We ran rev-vdW-DF2//r2SCAN+rVV10 on the reaction GeH2(g) → GeH2* (addition to dangling bonds; the Ge atom bridges the two sites) at two bonded surface atoms (bare Ge and bare Ge) on otherwise hydrogen-terminated Si(110) surface (1.25 nm² surface cell) (remark: not checked against measurements) and found that its energy of the product relative to the separated reactants is -1.88 eV.

When the reaction BCl3 → BCl2* + Cl* (dissociative adsorption) on unfunctionalized a-InGaZnO4 (1.16 nm² supercell) is calculated with r2SCAN+rVV10 (remark: not checked against measurements; one patch of a glass that a learned potential made), the energy of reaction from isolated reactants to product is -3.19 eV and the reaction energy (from the separated reactants to the product, at the best site found) is -3.31 eV.

When *CH3NC(CH3)NCH2 → *CH3NC(CH3)NCH + *H over Ru(10-11) is calculated with rev-vdW-DF2 (remark: not checked against measurements), the reaction energy with each species adsorbed separately is -0.56 eV.

When H atom transfer from adsorbed CH2CHCHC to the Al-terminated θ-CuAl2(001) surface, leaving CHCHCHC* is calculated with rev-vdW-DF2 (remark: not checked against measurements), the reaction energy with each species adsorbed separately is 0.67 eV.

We ran ωB97M-V//r2SCAN+rVV10 on the reaction [C2H3O2]* + Hf(OtBu)4 → OtBu* + [C2H3O2]Hf(OtBu)3 (Hf(OtBu)4 = tetrakis(tert-butoxo)hafnium) at a full inhibitor layer of acetic acid (bound by AcOH + OH* → C2H3O2* + H2O; 3.4 per nm²) on amorphous SiO2 surface with an OH density of 4.1 nm⁻² (1.45 nm² supercell) (remark: not checked against measurements; one patch of a glass that a learned potential made; the slab has a lower form) and found that its final-state energy with products adsorbed, relative to reactants at infinite separation is -1.41 eV and its reaction energy from the separated reactants to the separated products is -0.17 eV.

When the reaction O-H* + AlMe2(OiPr) → O-AlMe2* + iPrOH (AlMe2(OiPr) = isopropoxodimethylaluminium) at a full inhibitor layer of aniline (bound by aniline + OH* → C6H6N* + H2O; 4.5 per nm²), less one molecule per cell, on amorphous Al2O3 surface with an OH density of 7.2 nm⁻² (1.11 nm² supercell) is calculated with rev-vdW-DF2//r2SCAN+rVV10 (remark: not checked against measurements; one patch of a glass that a learned potential made; the slab has a lower form), the final-state energy with products adsorbed, relative to reactants at infinite separation is -0.61 eV and the reaction energy from the separated reactants to the separated products is 0.31 eV.

We ran RPBE//r2SCAN+rVV10 on the etch step *ReBr + *Br → ReBr2(g) (the Re is an adatom, and takes Br from the terrace) on Re(0001) with 1.0×10¹⁴ Br/cm² on its terrace (1.05 nm² surface cell) (remark: not checked against measurements; the open-shell product is less sure) and found that its reaction energy to the separated products is 4.92 eV and its reaction energy of the product desorption step is 4.59 eV.

We ran rev-vdW-DF2 on *SiH2F2 → *SiH2F + *F over W(110) (remark: not checked against measurements) and found that its reaction energy with each species adsorbed separately is 0.12 eV.

When the reaction O-H* + HfCp2Cl2 → O-Hf(C5H5)Cl2* + CpH (HfCp2Cl2 = dichlorobis(cyclopentadienyl)hafnium) at a full inhibitor layer of aniline (bound by aniline + OH* → C6H6N* + H2O; 4.2 per nm²), less one molecule per cell, on amorphous HfO2 surface with an OH density of 6.7 nm⁻² (1.19 nm² supercell) is calculated with HSE06-D3(BJ)//r2SCAN+rVV10 (remark: not checked against measurements; one patch of a glass that a learned potential made; other bonds change too), the final-state energy with products adsorbed, relative to reactants at infinite separation is 0.04 eV and the reaction energy from the separated reactants to the separated products is 0.14 eV.

We ran rev-vdW-DF2 on r2SCAN+rVV10 geometries on the reaction Ge-S + HF → Ge-F + H-S of one molecule with one Ge-S bond in GeS2 glass (single typical site: bond length 2.23 Å, Ge under attack with 4 S neighbors, departing S with 2 Ge neighbors and a bond angle of 109°) (remark: the same calculation in r2SCAN+rVV10 missed its lab check on reaction energies; a learned potential made the glass) and found that its energy change on reaction, starting from the free gas and the gas-free glass (negative when favoured) is 0.22 eV.

When the surface reaction AlHCl2* → AlCl2* + H* on the Al-terminated γ-TiAl(110) surface is calculated with r2SCAN+rVV10//rev-vdW-DF2 (remark: this method puts whole depositions too far uphill; the slab's lower magnetic state isn't used), the reaction energy with each species adsorbed separately is -0.46 eV.

When the reaction Si-H* + MoOCl4 → Si-MoOCl3* + HCl on H-passivated 4H-SiC(0001) with one H atom per top-layer Si (0.98 nm² supercell) is calculated with rev-vdW-DF2//r2SCAN+rVV10 (remark: not checked against measurements; a structure isn't fully relaxed; on the hexagonally stacked one of this polytype's two terraces; the product isn't quite the equation's), the final-state energy with products adsorbed, relative to reactants at infinite separation is 1.64 eV.

We ran optB88-vdW//rev-vdW-DF2 on the loss of one H atom from adsorbed CH2C(NH2)NH2 to the Ni/Si-terminated NiSi(111) surface, leaving CH2C(NH)NH2* and H* (remark: not checked against measurements) and found that its reaction energy with each species adsorbed separately is -0.57 eV.

We ran RPBE//r2SCAN+rVV10 on the etch step *TiI + *I → TiI2(g) (the Ti is an adatom, and takes I from the terrace) on Ti(0001) with 0.8×10¹⁴ I/cm² on its terrace (1.19 nm² surface cell) (remark: not checked against measurements; its electronic state is in doubt; r2SCAN+rVV10's magnetism here may be an artefact; the open-shell product is less sure) and found that its reaction energy to the separated products is 4.00 eV and its reaction energy of the product desorption step is 4.01 eV.

We ran optB88-vdW//rev-vdW-DF2 on the reaction CH2CHCCH2* + O* → CH2CCHCH* + OH* on Ir(111) (remark: not checked against measurements) and found that its reaction energy with each species adsorbed separately is 0.38 eV.

We ran r2SCAN+rVV10//rev-vdW-DF2 on the reaction Mo(PhMe)* → Mo* + PhMe* on Mo(110) (remark: this method puts whole depositions too far uphill) and found that its reaction energy with each species adsorbed separately is 0.00 eV.